DFT results

Ba2 Bi4 Ca3 (#14) by r2SCAN+rVV10 -> elastic stiffness constant C46 0.5 GPa
FePd4Pt4 (I4/mmm) by DFT (r2SCAN) -> modulus of the Fe atomic spin moment with SO coupling 3.54 μ_B, modulus of the Pd atomic spin moment with SO coupling 0.29 μ_B, modulus of the Pt atomic spin moment with SO coupling 0.33 μ_B, net spin magnetisation including spin-orbit coupling 5.79 μB per formula unit